Simulation summary

Within PET-MAD-S 1.6 (machine-learned potential), Pb3CdS4 (Pm-3m) is found to have a Hill shear modulus of 29.45 GPa, a Young's modulus E in the Hill approximation of 75.97 GPa, a c11 of 131.0 GPa, a c12 of 24.91 GPa, a c44 of 19.43 GPa and a maximum zone-centre phonon frequency ω_max of the modelled cell of 134.8 1/cm.
Ge11C (No. 5) was studied in PBEsol, where its Hill shear modulus equals 43.09 GPa, its Young's modulus E in the Hill approximation equals 105.6 GPa, its polycrystalline Poisson's ratio ν (Hill average) equals 0.225, its calculated Vickers hardness (empirical relation) equals 6.507 GPa, its longitudinal acoustic velocity (polycrystalline average) equals 4.505 km/s and its polycrystalline shear wave velocity equals 2.683 km/s.
Fe4Co3Pd (I41/amd) was studied in EAM (force field), where its Hill shear modulus equals 65.09 GPa, its Young's modulus E in the Hill approximation equals 174.8 GPa, its c11 equals 217.7 GPa, its c12 equals 165.9 GPa, its c13 equals 169.4 GPa and its c33 equals 226.9 GPa.
Within EAM (force field), ordered W2.5Mo0.5Al (No. 115) is found to have a Hill shear modulus of 119.3 GPa, a Young's modulus E in the Hill approximation of 314.0 GPa, a c11 of 505.3 GPa, a c12 of 180.0 GPa, a c13 of 177.7 GPa and a c33 of 487.5 GPa.
Within PET-OMat-S+D3(BJ) (machine-learned potential), ordered Sn0.5Si0.5STe (No. 4) is found to have a Hill shear modulus of 8.28 GPa, a Young's modulus E in the Hill approximation of 20.80 GPa, a maximum zone-centre phonon frequency ω_max of the modelled cell of 508.3 1/cm, a SiSTe–SnSTe mixing energy (P21/c endmembers as reference) of 2.851 meV/atom and a polycrystalline Poisson's ratio ν (Hill average) of 0.255.
Within PET-OMAD-S (machine-learned potential), SrLa2CuAg5 (No. 38) (remark: doubtful: it relaxed to a cell whose proportions differ from the given one's by over 8%) is found to have a Hill shear modulus of 18.12 GPa, a Young's modulus E in the Hill approximation of 48.67 GPa, a maximum zone-centre phonon frequency ω_max of the modelled cell of 149.5 1/cm, a SrLa2Cu6–SrLa2Ag6 mixing energy (P6/mmm endmembers as reference) of 6.630 meV/atom, a polycrystalline Poisson's ratio ν (Hill average) of 0.343 and a longitudinal acoustic velocity (polycrystalline average) of 3.138 km/s.
CuAsO2 (No. 5) was studied in r2SCAN, where its Hill shear modulus equals 29.75 GPa, its Young's modulus E in the Hill approximation equals 73.31 GPa, its polycrystalline Poisson's ratio ν (Hill average) equals 0.232, its longitudinal acoustic velocity (polycrystalline average) equals 4.208 km/s, its polycrystalline shear wave velocity equals 2.485 km/s and its Debye temperature (elastic) equals 334.7 K.
Within SevenNet-0 (machine-learned potential), Ge5Si7 (No. 25) is found to have a Hill shear modulus of 34.92 GPa, a Young's modulus E in the Hill approximation of 90.66 GPa, a polycrystalline Poisson's ratio ν (Hill average) of 0.298 and a calculated Vickers hardness (empirical relation) of 5.273 GPa.
Fe5B2Ge (No. 140) was studied in MACE-MPA-0 (machine-learned potential), where its Hill shear modulus equals 100.6 GPa, its Young's modulus E in the Hill approximation equals 257.0 GPa, its c11 equals 327.5 GPa, its c12 equals 155.8 GPa, its c13 equals 134.0 GPa and its c33 equals 252.2 GPa.
Within PBEsol, ordered Hg0.5Zn0.25Cd0.25S (No. 8) is found to have a Hill shear modulus of 19.31 GPa, a Young's modulus E in the Hill approximation of 52.65 GPa, a polycrystalline Poisson's ratio ν (Hill average) of 0.363, a longitudinal acoustic velocity (polycrystalline average) of 3.801 km/s, a polycrystalline shear wave velocity of 1.762 km/s and a Debye temperature (elastic) of 206.0 K.
Within MACE-MPA-0 (machine-learned potential), V3WB8 (No. 191) is found to have a Hill shear modulus of 235.4 GPa, a Young's modulus E in the Hill approximation of 568.3 GPa, a c11 of 684.1 GPa, a c12 of 155.1 GPa, a c13 of 186.4 GPa and a c33 of 506.6 GPa.
La2Pt2Si3Ge (Amm2) was studied in PET-OMat-S (machine-learned potential), where its Hill shear modulus equals 53.72 GPa, its Young's modulus E in the Hill approximation equals 138.4 GPa, its maximum zone-centre phonon frequency ω_max of the modelled cell equals 330.0 1/cm, its LaPtSi2–LaPtGe2 mixing energy (Cmcm endmembers as reference) equals -23.07 meV/atom, its polycrystalline Poisson's ratio ν (Hill average) equals 0.288 and its longitudinal acoustic velocity (polycrystalline average) equals 4.607 km/s.
Within EAM (force field), Co2Cu2Al (R-3m) is found to have a Hill shear modulus of 39.08 GPa, a Young's modulus E in the Hill approximation of 104.7 GPa, a c11 of 172.9 GPa, a c12 of 80.72 GPa, a c13 of 66.43 GPa and a c33 of 202.9 GPa.
Within PET-OMAD-S (machine-learned potential), Zr5Rh4Cu (No. 123) is found to have a Hill shear modulus of 28.00 GPa, a Young's modulus E in the Hill approximation of 79.17 GPa, a c11 of 175.0 GPa, a c12 of 153.8 GPa, a c13 of 135.3 GPa and a c33 of 182.4 GPa.
Within PET-MAD-S 1.6 (machine-learned potential), Y2Au2Zn2Hg (No. 12) is found to have a Hill shear modulus of 31.79 GPa, a Young's modulus E in the Hill approximation of 84.97 GPa, a maximum zone-centre phonon frequency ω_max of the modelled cell of 205.6 1/cm, an Y2Au2Zn3–Y2Au2Hg3 mixing energy (C2/m endmembers as reference) of -13.49 meV/atom, a polycrystalline Poisson's ratio ν (Hill average) of 0.337 and a longitudinal acoustic velocity (polycrystalline average) of 3.516 km/s.
Within PET-OMat-S (machine-learned potential), Ni4Cu4Zn (No. 139) is found to have a Hill shear modulus of 66.34 GPa, a Young's modulus E in the Hill approximation of 175.6 GPa, a c11 of 282.4 GPa, a c12 of 78.06 GPa, a c13 of 137.2 GPa and a c33 of 218.5 GPa.